When AlRbC2O6 (R-3) is calculated with PET-OMat-S (machine-learned potential), the shear modulus (VRH average) is 34.67 GPa, the Hill Young's modulus EH is 87.37 GPa, the second-order elastic constant C11 is 173.4 GPa, the second-order elastic constant C12 is 33.76 GPa, the second-order elastic constant C13 is 33.26 GPa and the second-order elastic constant C33 is 61.97 GPa. When silver magnesium mercury fluoride (Ag2MgHgF6) (R-3) is calculated with GGA-PBEsol, the shear modulus (VRH average) is 12.02 GPa, the Hill Young's modulus EH is 33.99 GPa, the Poisson's ratio from the Hill-averaged bulk and shear moduli is 0.414, the longitudinal sound velocity vl (polycrystalline) is 3.472 km s⁻¹ and the transverse acoustic velocity vT in polycrystalline form is 1.330 km s⁻¹. When vanadium tungsten molybdenum silicide (VWMo2Si8) (Pmmm) is calculated with PET-OMat-S (machine-learned potential), the shear modulus (VRH average) is 157.1 GPa, the Hill Young's modulus EH is 372.9 GPa, the Poisson's ratio from the Hill-averaged bulk and shear moduli is 0.187, the longitudinal sound velocity vl (polycrystalline) is 7.794 km s⁻¹, the transverse acoustic velocity vT in polycrystalline form is 4.837 km s⁻¹ and the Debye characteristic temperature from elastic data is 668.1 K. We ran PET-OMat-S (machine-learned potential) on magnesium cadmium zinc selenide (Mg2CdZn2Se5) (R3m) and found that its shear modulus (VRH average) is 18.94 GPa, its Hill Young's modulus EH is 50.19 GPa, its second-order elastic constant C11 is 77.07 GPa, its second-order elastic constant C12 is 34.34 GPa, its second-order elastic constant C13 is 30.01 GPa and its second-order elastic constant C33 is 86.72 GPa. We ran SevenNet-0 (machine-learned potential) on CaLa2Li3 intermetallic (P4/mmm) and found that its shear modulus (VRH average) is 10.35 GPa, its Hill Young's modulus EH is 27.18 GPa, its second-order elastic constant C11 is 35.34 GPa, its second-order elastic constant C12 is 21.49 GPa, its second-order elastic constant C13 is 19.24 GPa and its second-order elastic constant C33 is 28.71 GPa. We ran PET-OMat-S (machine-learned potential) on TiKF2Cl2 (P4/mmm) and found that its shear modulus (VRH average) is 22.19 GPa, its Hill Young's modulus EH is 57.13 GPa, its second-order elastic constant C11 is 132.2 GPa, its second-order elastic constant C12 is 16.01 GPa, its second-order elastic constant C13 is 13.20 GPa and its second-order elastic constant C33 is 71.09 GPa. We ran MACE-MPA-0 (machine-learned potential) on Mo3Co intermetallic (Cmmm) and found that its shear modulus (VRH average) is 89.85 GPa, its Hill Young's modulus EH is 244.0 GPa, its Poisson's ratio from the Hill-averaged bulk and shear moduli is 0.358, its longitudinal sound velocity vl (polycrystalline) is 6.385 km s⁻¹, its transverse acoustic velocity vT in polycrystalline form is 3.002 km s⁻¹ and its Debye characteristic temperature from elastic data is 413.1 K. When lithium yttrium selenide (LiYSe2) (P3m1) is calculated with PET-MAD-S 1.6 (machine-learned potential), the shear modulus (VRH average) is 14.46 GPa, the Hill Young's modulus EH is 38.52 GPa, the second-order elastic constant C11 is 84.43 GPa, the second-order elastic constant C12 is 19.53 GPa, the second-order elastic constant C13 is 18.31 GPa and the second-order elastic constant C33 is 65.10 GPa. When NaBaSF (P4/nmm) is calculated with PET-MAD-S 1.6 (machine-learned potential), the shear modulus (VRH average) is 23.13 GPa, the Hill Young's modulus EH is 58.66 GPa, the second-order elastic constant C11 is 88.52 GPa, the second-order elastic constant C12 is 15.20 GPa, the second-order elastic constant C13 is 27.17 GPa and the second-order elastic constant C33 is 64.48 GPa. When strontium magnesium bismuth antimonide (Sr2Mg4Bi3Sb) (Amm2) is calculated with PBEsol+D3(BJ), the shear modulus (VRH average) is 12.58 GPa, the Hill Young's modulus EH is 34.23 GPa, the largest normal-mode wavenumber at the simulation cell's Brillouin-zone center is 301.2 cm⁻¹, the energy relative to the composition-weighted average of SrMg2Bi2 and SrMg2Sb2 in their I4/mmm forms is 0.945 meV per atom, the Poisson's ratio from the Hill-averaged bulk and shear moduli is 0.361 and the longitudinal sound velocity vl (polycrystalline) is 3.096 km s⁻¹. We ran PET-OMat-S (machine-learned potential) on HfScPdAu3 intermetallic (Imm2) and found that its shear modulus (VRH average) is 53.87 GPa, its Hill Young's modulus EH is 142.8 GPa, its largest normal-mode wavenumber at the simulation cell's Brillouin-zone center is 225.4 cm⁻¹, its energy relative to the composition-weighted average of Sc2PdAu3 and Hf2PdAu3 in their P4mm forms is -17.83 meV per atom, its Poisson's ratio from the Hill-averaged bulk and shear moduli is 0.326 and its longitudinal sound velocity vl (polycrystalline) is 3.861 km s⁻¹. When TaZnAl2 (P4/mmm) is calculated with PET-OMAD-S (machine-learned potential), the shear modulus (VRH average) is 61.21 GPa, the Hill Young's modulus EH is 157.2 GPa, the second-order elastic constant C11 is 181.1 GPa, the second-order elastic constant C12 is 106.9 GPa, the second-order elastic constant C13 is 82.26 GPa and the second-order elastic constant C33 is 187.6 GPa.